DFT results

## 4H-SiC, S–C complex (S_C–C_i), C(h) site, total magnetization 1 μ_B (q = +1) and 0 μ_B (q = 0), metastable structure at q = 0
DD-r2SCAN results
remark: from an extrapolated curve; such barriers missed their lab check, and real ones can be far lower
classical capture barrier from the configuration-coordinate curves (hole capture at charge 0): 1.25 eV

## 2H-AlN, Os at the Al position (Os_Al), total magnetic moment 0 μB for q = +1 and 1 μB for q = 0
DFT-HSE06 results
remark: from an extrapolated curve; such barriers missed their lab check, and real ones can be far lower
classical capture barrier from the configuration-coordinate curves (electron capture at charge +1): 0.99 eV

## diamond-cubic Ge, As–C complex (As_Ge–C_Ge), total magnetic moment 0 μB for q = +1 and 1 μB for q = 0
HISS results
remark: a lower electronic state was found; the pair isn't bound at some charges; one vibration describes it poorly; from an extrapolated curve; such barriers missed their lab check, and real ones can be far lower
classical capture barrier from the configuration-coordinate curves (electron capture at charge +1): 0.00 eV
Marcus capture barrier (electron capture at charge +1): 0.00 eV
Marcus capture barrier (hole capture at charge 0): 0.04 eV

## alpha-Al2O3 (R-3c), Be on Al's site, net spin 1 μB at charge 0 and 0 μB at charge -1
DFT-HSE06 results
remark: from an extrapolated curve; such barriers missed their lab check, and real ones can be far lower
classical capture barrier from the configuration-coordinate curves (hole capture at charge -1): 0.00 eV
Marcus capture barrier (hole capture at charge -1): 0.01 eV

## monoclinic HfO2 (P21/c), In on Hf's site next to Nb on Hf's site, net spin 0 μB at charge 0 and 1 μB at charge -1
DFT-HSE06 results
remark: such barriers missed their lab check, and real ones can be far lower
classical capture barrier from the configuration-coordinate curves (electron capture at charge 0): 0.17 eV
Marcus capture barrier (electron capture at charge 0): 0.17 eV

## HfZrO4 (Pc), oxygen–zirconium divacancy (Va_O–Va_Zr), O position, neighbour shell 2 Hf + 1 Zr averaging 2.11 Å, spin moment 1 μB at q = +1, 0 μB at q = 0, metastable at q = 0
DFT-HSE06 results
remark: the host also self-traps holes; such barriers missed their lab check, and real ones can be far lower
classical capture barrier from the configuration-coordinate curves (hole capture at charge 0): 0.00 eV
Marcus capture barrier (hole capture at charge 0): 0.00 eV